Relaxed structures from a DFT study of a Si vacancy near the interface of Hf0.5Zr0.5O2/SiO2 on Si(001)

They can include metastable forms and reference structures, such as a clean host or a free molecule. Learned potentials proposed many of the starting structures, and made any amorphous part.

A periodic cell (H8Hf34O260Si243Zr32, charge -1, net moment 1 μB), relaxed in HSE06:
577
Lattice="10.8885 10.8885 0 -10.8885 10.8885 0 1.0861 -0.355 38.0228" pbc="T T T"
O -7.891 8.31 0.007
O -2.563 8.126 0.218
O -8.035 13.637 0.16
O 2.849 13.622 0.163
O -2.573 19.012 0.221
Si -1.421 9.279 0.286
Si 4.025 14.745 0.31
Si -6.858 14.759 0.311
Si -1.432 20.167 0.286
Si 1.598 1.75 0.445
Si 2.01 7.071 0.399
Si 1.592 12.622 0.441
Si 2.002 17.968 0.407
Si -3.675 6.985 0.522
Si -6.785 9.424 0.476
Si 4.103 9.406 0.462
Si -3.689 17.873 0.523
Si -1.708 3.591 0.649
Si -3.392 12.7 0.613
Si 7.506 12.7 0.605
Si -1.723 14.479 0.656
Si 0.248 8.164 1.575
Si 0.234 19.055 1.579
Si 3.027 5.481 1.747
Si -2.411 10.915 1.738
Si 8.477 10.915 1.741
Si -8.054 10.989 1.677
Si 2.824 10.954 1.657
Si -5.225 13.695 1.697
Si 5.666 13.679 1.686
Si 3.017 16.357 1.738
Si -2.566 5.406 1.836
Si -5.254 8.203 1.767
Si 5.632 8.205 1.777
Si -2.591 16.293 1.842
Si 0.11 2.785 1.885
Si 0.097 13.658 1.875
Si -1.092 6.818 3.039
Si 1.526 9.546 3.037
Si -9.357 9.556 3.021
Si 4.268 12.277 3.012
Si -1.112 17.7 3.033
Si 1.559 4.191 3.109
Si -6.551 6.807 3.141
Si -3.866 9.589 3.069
Si 7.027 9.585 3.08
Si -6.631 12.338 3.054
Si 1.557 15.044 3.096
Si -1.101 1.306 3.208
Si -3.963 4.122 3.176
Si 4.334 6.823 3.164
Si -1.11 12.191 3.217
Si -3.983 15.023 3.203
Si -7.978 8.201 4.4
Si -2.499 8.182 4.393
Si 2.91 8.211 4.434
Si -5.27 10.943 4.406
Si 5.62 10.923 4.422
Si 2.911 13.612 4.419
Si -2.489 19.077 4.411
Si -2.534 2.725 4.45
Si 2.937 2.845 4.483
Si 0.233 5.523 4.496
Si 0.241 10.842 4.528
Si -10.613 10.869 4.513
Si -2.55 13.611 4.456
Si 0.208 16.383 4.459
Si -5.258 5.468 4.552
Si 5.632 5.505 4.591
Si 1.61 1.416 5.818
Si -1.157 4.113 5.79
Si -3.849 6.841 5.813
Si -1.182 9.516 5.823
Si -6.612 9.561 5.774
Si 4.278 9.56 5.82
Si 1.607 12.22 5.847
Si -3.937 12.291 5.801
Si 6.992 12.263 5.791
Si -1.157 14.983 5.792
Si 4.247 14.96 5.818
Si 1.574 17.734 5.792
Si -1.122 20.407 5.803
Si 1.565 6.898 5.861
Si 7.049 6.863 5.856
Si 4.224 4.247 5.965
Si -5.243 8.199 7.146
Si -2.565 10.907 7.122
Si 8.426 10.933 7.106
Si 0.201 13.604 7.147
Si 2.906 16.35 7.147
Si 0.244 2.796 7.159
Si -2.526 5.447 7.172
Si 0.167 8.196 7.213
Si 5.68 8.245 7.211
Si -7.936 10.933 7.174
Si 5.618 13.592 7.154
Si -5.268 13.673 7.171
Si -2.49 16.349 7.182
Si 0.222 19.055 7.175
Si 2.884 10.809 7.267
Si 2.937 5.737 7.392
Si -1.137 1.407 8.485
Si 1.561 4.207 8.539
Si -6.603 6.808 8.494
Si -1.183 6.8 8.539
Si -9.309 9.544 8.506
Si -3.885 9.555 8.512
Si 7.114 9.591 8.483
Si -1.203 12.249 8.481
Si 4.306 12.211 8.525
Si -6.587 12.303 8.54
Si -3.901 15.016 8.523
Si 1.566 14.978 8.498
Si 6.979 14.955 8.499
Si -1.12 17.694 8.545
Si 1.583 9.341 8.68
Si 4.332 7.206 8.88
Si 2.95 2.832 9.849
Si 0.13 10.818 9.79
Si 11.071 10.888 9.834
Si 2.95 13.624 9.836
Si 0.171 5.484 9.932
Si 5.66 5.515 9.901
Si -7.937 8.185 9.863
Si -2.552 8.174 9.884
Si 8.397 8.177 9.88
Si 5.703 10.848 9.852
Si -5.212 10.931 9.872
Si -2.554 13.611 9.865
Si 8.33 13.584 9.857
Si 0.228 16.316 9.89
Si 5.63 16.322 9.86
Si 4.397 9.141 10.825
Si 1.598 7.008 11.011
Si 1.569 12.162 11.026
Si 1.563 1.41 11.075
Si -1.24 4.086 11.201
Si -3.929 6.807 11.221
Si 7.083 6.772 11.25
Si -6.542 9.546 11.201
Si -1.153 14.926 11.2
Si 1.594 17.703 11.22
Si 4.305 4.161 11.279
Si -1.215 9.537 11.269
Si 9.728 9.54 11.262
Si 7.013 12.209 11.272
Si -3.883 12.263 11.29
Si 4.305 14.965 11.258
Si 2.985 10.672 12.138
Si 0.159 2.671 12.431
Si -7.927 10.992 12.399
Si 0.222 13.465 12.415
Si 2.892 5.617 12.493
Si 0.189 8.124 12.527
Si -2.6 5.438 12.583
Si 5.703 8.127 12.569
Si -5.224 8.183 12.632
Si 5.649 13.566 12.634
Si -2.475 16.305 12.592
Si 2.97 16.387 12.598
Si 0.234 19.06 12.581
Si -2.589 10.848 12.689
Si 8.332 10.836 12.683
Si -5.229 13.644 12.652
Si 1.527 4.097 13.658
Si 1.669 9.533 13.673
Si -9.219 9.617 13.742
Si 4.221 12.03 13.726
Si 1.548 14.892 13.686
Si -1.193 6.804 13.908
Si -6.618 12.222 13.925
Si -1.104 12.181 13.906
Si 9.776 12.206 13.91
Si -1.118 17.686 13.943
Si -6.648 6.921 14.044
Si 4.25 6.891 13.992
Si -3.856 14.996 14.019
Si 6.966 14.969 14.03
Si 7 9.451 14.107
Si -3.9 9.478 14.152
Si 2.605 2.558 15.03
Si 0.018 5.177 15.04
Si 2.632 13.312 14.984
Si 0.572 11.021 15.093
Si 0.078 16.032 15.058
Si 0.558 0.205 15.151
Si -2.178 2.95 15.179
Si 3.284 8.737 15.172
Si -7.61 8.785 15.21
Si -5.8 10.415 15.223
Si 5.085 10.367 15.157
Si -2.145 13.835 15.176
Si -5.052 5.757 15.306
Si 5.854 5.753 15.286
Si 8.245 7.826 15.445
Si -2.663 7.83 15.457
O 1.537 1.442 15.566
O -1.064 4.07 15.649
O 1.542 12.246 15.561
O 7.053 6.761 15.745
O -1.032 14.952 15.662
O -3.839 6.745 15.765
H 0.789 5.797 16.14
H 0.881 16.632 16.145
O 3.107 14.085 16.347
O 3.03 3.348 16.39
O 0.34 10.193 16.496
H 5.335 10.89 16.531
O -2.703 13.074 16.515
O 8.189 13.064 16.526
H -5.525 10.834 16.628
O 0.337 21.176 16.568
O 5.144 5.385 16.71
O 2.518 8.626 16.658
O 5.101 16.298 16.722
O 2.501 19.563 16.686
O -1.979 18.961 16.945
O -1.997 8.088 16.953
Si 1.304 9.332 17.491
Si 1.298 20.274 17.529
Si 2.586 3.394 17.938
Si 2.606 14.21 17.883
O -4.399 14.426 17.923
O 6.505 14.464 17.881
O -0.869 5.92 18.003
Si -3.007 13.607 18.006
Si 7.873 13.613 18.009
O 1.093 14.843 18.022
O -0.8 16.812 17.991
O 1.074 4.007 18.089
Si 5.326 4.64 18.117
Si 5.312 15.525 18.111
Si -1.101 7.513 18.183
O 0.345 8.232 18.189
Si -1.081 18.398 18.18
O 0.341 19.162 18.208
O -1.652 3.476 18.504
O 2.648 12.751 18.548
O -1.647 14.38 18.48
O 3.837 4.199 18.618
Si -0.385 4.507 18.642
O -8.24 12.801 18.559
O 3.83 15.038 18.581
Si -0.349 15.375 18.608
O 1.957 10.233 18.671
O -8.914 10.27 18.708
O -3.382 12.4 18.988
O 7.448 12.429 19.001
O -4.988 5.553 19.313
O 5.939 5.565 19.303
Si 2.047 11.618 19.505
Si -8.825 11.664 19.525
O -1.848 7.771 19.634
O -1.845 18.631 19.626
O 0.561 1.267 19.919
O 0.544 12.115 19.892
O -4.244 10.109 20.003
O 6.653 10.108 20.002
O -0.173 4.749 20.221
O -0.133 15.596 20.192
Si -3.363 11.457 20.284
Si 7.523 11.464 20.279
O -1.78 11.133 20.513
O 9.116 11.162 20.466
Si -4.526 5.21 20.826
Si -4.509 16.099 20.82
O -7.952 11.514 20.873
O 2.913 11.48 20.86
Si -0.507 1.039 21.08
O -3.074 4.578 21.11
Si -0.501 11.912 21.081
O -3.056 15.468 21.109
Si -1.681 8.01 21.231
Si -1.668 18.89 21.22
Hf -4.894 8.817 21.32
Hf 6.007 8.815 21.321
O -4.539 6.686 21.518
O 6.361 6.683 21.518
O -5.598 15.071 21.477
O 5.281 15.064 21.485
O -0.513 8.962 21.632
O -0.501 19.852 21.6
O 3.267 5.785 21.718
O -3.835 12.134 21.664
O 7.071 12.123 21.674
O 3.263 16.671 21.72
Zr -1.169 4.487 21.832
Zr -1.141 15.373 21.807
O -0.859 2.425 21.916
O -6.738 8.26 21.944
O 4.159 8.259 21.936
O -0.847 13.305 21.908
O -3.032 8.583 22.037
O 7.873 8.574 22.03
O -1.559 6.607 22.091
O -1.537 17.49 22.086
O 2.86 3.178 22.207
Si 3.902 4.393 22.241
O 1.568 7.715 22.198
O 2.851 14.06 22.197
Si 3.891 15.275 22.241
O 1.56 18.596 22.202
O 0.134 0.295 22.373
Si 3.033 7.21 22.423
O 0.168 11.185 22.37
Si 3.026 18.095 22.428
O -5.452 10.27 22.618
O 5.452 10.261 22.621
Hf -7.755 11.959 22.785
Hf 3.123 11.954 22.766
O 0.392 4.806 23.185
Zr 0.704 9.247 23.162
O 0.398 15.688 23.178
Zr 0.696 20.137 23.154
O -8.298 9.997 23.305
O 2.604 9.996 23.31
Zr -3.296 17.532 23.349
Zr -3.307 6.652 23.358
Hf -4.305 11.764 23.559
Hf 6.583 11.762 23.564
O -6.007 12.826 23.603
O 4.871 12.811 23.595
O 1.588 1.845 23.751
O 1.597 12.731 23.762
O 3.85 4.615 23.897
O -4.424 5.036 23.874
O 3.843 15.495 23.898
O -4.417 15.922 23.873
Hf -0.453 1.573 23.977
O -2.036 4.895 23.975
Hf -0.447 12.46 23.973
O -2.475 12.882 24.035
O 8.41 12.889 24.044
O -2.028 15.778 23.968
O 3.352 7.226 24.094
O -5.01 7.625 24.1
O 5.888 7.623 24.094
O 3.347 18.109 24.097
Hf 1.848 3.85 24.217
Zr -6.446 9.22 24.169
Zr 4.45 9.219 24.172
Hf 1.847 14.735 24.223
O 0.584 7.852 24.72
O 0.581 18.741 24.716
Zr -0.463 6.044 24.778
O -2.17 7.461 24.829
O -0.252 10.662 24.794
O 10.635 10.662 24.796
Zr -0.463 16.931 24.772
O -2.168 18.347 24.824
O -4.651 10.182 24.941
O 6.24 10.182 24.946
Hf 5.045 5.944 25.042
Hf 5.037 16.83 25.044
O -7.179 11.228 25.13
O 3.712 11.222 25.145
Zr -3.373 14.524 25.069
Zr 7.506 14.527 25.075
O 0.117 3.083 25.307
O 0.115 13.967 25.308
O 1.386 5.499 25.495
O 1.384 16.388 25.492
O -4.315 12.597 25.559
O 6.565 12.601 25.559
Zr -6.352 13.101 25.763
Zr 4.529 13.094 25.76
O 2.706 3.029 25.944
O 2.703 13.919 25.953
O -5.299 14.928 25.985
O 5.581 14.928 25.988
Hf 2.153 7.333 26.07
O -7.19 8.786 26.078
O 3.705 8.782 26.083
Hf 2.147 18.224 26.069
O -4.189 6.291 26.382
O 6.702 6.292 26.383
O 3.761 6.056 26.569
O -2.259 9.769 26.582
O 8.628 9.769 26.582
O 3.756 16.948 26.572
O -1.099 6.017 26.657
O -1.097 16.907 26.653
Hf -2.582 7.595 26.838
Hf 8.309 7.593 26.834
Hf -0.348 10.46 26.843
Hf 10.538 10.461 26.843
Zr -4.053 10.657 26.809
Zr 6.834 10.655 26.815
O 1.468 0.796 26.931
O 1.275 9.138 26.938
O 1.469 11.683 26.934
O 1.272 20.028 26.936
O -2.904 3.767 26.973
Zr -7.861 10.486 26.972
Zr 3.029 10.483 26.978
O -2.9 14.653 26.97
O -0.945 1.487 27.127
O -0.944 12.373 27.129
Hf 0.932 2.735 27.212
Hf 0.932 13.621 27.217
O -6.178 11.804 27.398
O 4.71 11.81 27.405
O -4.361 8.828 27.629
O 6.529 8.826 27.631
Zr -4.39 4.945 27.955
Zr -4.387 15.829 27.951
O 1.899 6.89 28.11
O -0.923 7.933 28.103
O 1.892 17.778 28.11
O -0.923 18.822 28.102
O -3.616 12.052 28.232
O 7.273 12.053 28.233
O -0.497 3.94 28.265
O -0.498 14.828 28.265
O 2.249 3.779 28.392
O 2.246 14.669 28.397
Hf -2.012 13.413 28.461
Hf 8.877 13.415 28.462
O -5.973 14.574 28.522
O 4.912 14.581 28.53
Zr 3.359 5.489 28.564
O -2.862 6.191 28.606
Zr 3.356 16.379 28.568
O -2.858 17.076 28.603
Hf -0.929 5.882 28.822
Hf -0.926 16.771 28.82
O -5.683 6.428 28.916
O 5.208 6.423 28.916
O -0.27 10.345 28.935
O 10.617 10.346 28.935
O -8.114 9.718 28.956
O 2.773 9.716 28.963
Zr 0.822 8.529 29.058
Zr 0.821 19.419 29.057
Zr -5.282 12.792 29.27
Zr 5.606 12.796 29.269
O 0.914 1.883 29.445
O 0.914 12.772 29.446
Hf -5.109 8.356 29.466
Hf 5.78 8.351 29.467
O -3.59 14.37 29.483
O 7.298 14.37 29.484
O -5.483 10.486 29.708
O 5.408 10.483 29.705
O -7.151 12.408 29.966
O 3.739 12.409 29.969
O 0.181 6.949 30.195
O 0.179 17.84 30.196
Hf 2.356 2.978 30.286
O -1.637 12.77 30.343
O 9.252 12.772 30.344
Hf 2.356 13.866 30.289
O 2.899 5.108 30.448
O -3.508 8.236 30.467
O 7.383 8.23 30.467
O 2.898 15.998 30.453
Hf -7.277 10.38 30.597
Hf 3.618 10.379 30.599
Zr -0.005 11.389 30.664
Zr 10.884 11.39 30.663
O -1.335 4.67 30.831
O -1.333 15.557 30.833
O -6.46 8.5 30.981
O 4.432 8.499 30.984
O 0.89 9.373 30.973
O 0.898 20.263 30.971
O -5.041 13.412 31.335
O 5.847 13.412 31.335
Zr -2.966 14.153 31.492
Zr 7.921 14.153 31.492
O 1.971 0.869 31.686
O 1.062 3.701 31.739
O 1.97 11.755 31.684
O 1.063 14.589 31.744
Si -3.165 8.436 32.03
Si 7.725 8.433 32.03
O 3.509 3.395 32.148
Si -0.301 4.513 32.051
Si -0.3 15.402 32.054
O -3.8 4.96 32.186
Hf 0.281 7.879 32.237
O 3.51 14.283 32.15
O -3.8 15.848 32.183
Hf 0.283 18.769 32.236
O 2.411 7.228 32.344
O -1.705 7.875 32.281
O 2.412 18.117 32.346
O -1.703 18.764 32.281
O -3.405 9.981 32.411
O 7.483 9.979 32.407
O -1 11.028 32.382
O 9.889 11.025 32.378
Zr 2.522 5.199 32.562
Si -6.055 13.506 32.61
Si 4.834 13.504 32.609
Zr 2.523 16.088 32.566
O 0.352 5.83 32.703
O -3.072 12.622 32.721
O 7.817 12.619 32.719
O 0.354 16.72 32.704
O -7.663 9.861 32.776
O 3.224 9.858 32.777
O -4.362 7.623 32.86
O 6.528 7.621 32.861
Hf -6.814 7.976 33.044
Hf 4.072 7.974 33.046
Si -2.47 11.165 33.03
Si 8.418 11.162 33.026
O -6.621 12.026 32.983
O 4.266 12.023 32.979
O 4.756 5.983 33.053
Si -8.13 11.383 33.081
Si 2.757 11.381 33.078
O 4.757 16.872 33.056
O -1.097 3.613 33.174
Si -4.487 5.974 33.204
Si 6.401 5.973 33.203
O -1.096 14.503 33.178
O -5.46 14.223 33.946
O 5.43 14.217 33.947
O 0.301 8.731 34.026
O 0.3 19.62 34.026
O 1.939 0.8 34.401
O 1.934 11.689 34.397
O 2.454 5.254 34.513
O 2.457 16.149 34.518
O -3.681 5.868 34.615
O 8.264 10.985 34.646
O -3.682 16.753 34.613
O -2.628 10.988 34.65
Si -0.885 3.457 34.834
Si -0.886 14.346 34.837
O 3.431 7.661 34.904
O 3.431 18.559 34.903
O 0.636 2.896 35.181
O 0.636 13.786 35.185
O -1.613 7.479 35.349
O 8.807 13.414 35.346
O -1.615 18.366 35.348
O 3.492 2.552 35.429
O -1.242 4.927 35.388
O -2.08 13.414 35.351
O 3.492 13.434 35.428
O -1.244 15.815 35.392
Si 1.968 1.96 35.548
Si 2.464 6.504 35.543
Si -0.124 8.163 35.467
Si 1.966 12.845 35.546
Si -5.773 13.706 35.48
Si 5.116 13.698 35.479
Si 2.466 17.403 35.543
Si -0.127 19.052 35.466
Si -2.386 6.078 35.588
O -4.678 12.49 35.613
O 6.213 12.484 35.614
Si -2.39 16.966 35.588
Si -3.069 12.163 35.67
Si 7.824 12.159 35.666
O 0.955 7.017 35.823
O 0.956 17.91 35.825
O -0.074 9.239 36.709
O -5.449 14.707 36.724
O 5.435 14.698 36.725
O -0.083 20.127 36.71
O 1.886 1.27 37.009
O 2.888 5.939 37.003
O 1.883 12.15 37.003
O 2.899 16.847 37.004
O -3.004 6.013 37.084
O -3.013 16.904 37.083
O -2.738 11.722 37.174
O 8.166 11.715 37.167
H -0.154 3.65 37.333
H -5.066 9.637 37.278
H 5.839 9.629 37.276
H -0.177 14.549 37.34
O 4.108 7.922 37.995
